DFT results

[r²SCAN+rVV10] Na2CN (R3m): width of the clear window above the lowest plasmon = 5.77 eV, width of the hyperbolic range of photon energy = 0.54 eV, chroma C* = 20, lightness L* = 68, redness a* = -3, yellowness b* = 19
[r²SCAN] Li4AuH3 (No. 166): width of the clear window above the lowest plasmon = 0.00 eV, width of the hyperbolic range of photon energy = 1.86 eV, chroma C* = 36, lightness L* = 65, redness a* = 16, yellowness b* = 32
[r²SCAN+rVV10] Na2SnBi (No. 123): width of the clear window above the lowest plasmon = 0.04 eV, width of the hyperbolic range of photon energy = 1.26 eV, lightness L* = 87, least plasma energy over polarisations = 3.37 eV, share of sunlight that a flat surface absorbs = 25 %, plasmonic quality −ε1/ε2 at 633 nm = 7.22
[r²SCAN+rVV10] Na4BaTe2 (R3m): width of the clear window above the lowest plasmon = 1.34 eV, width of the hyperbolic range of photon energy = 1.08 eV, chroma C* = 19, lightness L* = 52, redness a* = -1, yellowness b* = 19
[r²SCAN] Zr2SeS2 (No. 71): width of the clear window above the lowest plasmon = 0.00 eV, width of the hyperbolic range of photon energy = 0.22 eV, chroma C* = 19, lightness L* = 54, redness a* = 15, yellowness b* = -10
[r²SCAN+rVV10] YBF (No. 166): width of the clear window above the lowest plasmon = 0.26 eV, width of the hyperbolic range of photon energy = 0.14 eV, chroma C* = 7, lightness L* = 61, redness a* = -2, yellowness b* = -7
[r²SCAN] SrIn (No. 221): width of the clear window above the lowest plasmon = 10.37 eV, width of the hyperbolic range of photon energy = 0.00 eV, chroma C* = 9, lightness L* = 79, redness a* = 6, yellowness b* = -7
[r²SCAN] ordered Na0.5Li2.5Sn (No. 160): width of the clear window above the lowest plasmon = 0.00 eV, width of the hyperbolic range of photon energy = 0.00 eV, chroma C* = 49, lightness L* = 45, redness a* = 28, yellowness b* = -40
[r²SCAN] NaW2O6 (No. 123): width of the clear window above the lowest plasmon = 1.45 eV, width of the hyperbolic range of photon energy = 0.00 eV, chroma C* = 67, lightness L* = 34, redness a* = 67, yellowness b* = 3
[r²SCAN] Li3Pb4 (No. 123): width of the clear window above the lowest plasmon = 0.00 eV, width of the hyperbolic range of photon energy = 0.00 eV, chroma C* = 1, lightness L* = 98, redness a* = 0.00, yellowness b* = 1
[r²SCAN+rVV10] NaCu2S2 (No. 58): width of the clear window above the lowest plasmon = 0.21 eV, width of the hyperbolic range of photon energy = 1.38 eV, chroma C* = 28, lightness L* = 49, redness a* = 22, yellowness b* = 16
[r²SCAN] KSrNb2O6 (No. 123): width of the clear window above the lowest plasmon = 2.39 eV, width of the hyperbolic range of photon energy = 0.00 eV, chroma C* = 24, lightness L* = 19, redness a* = 0.00, yellowness b* = -24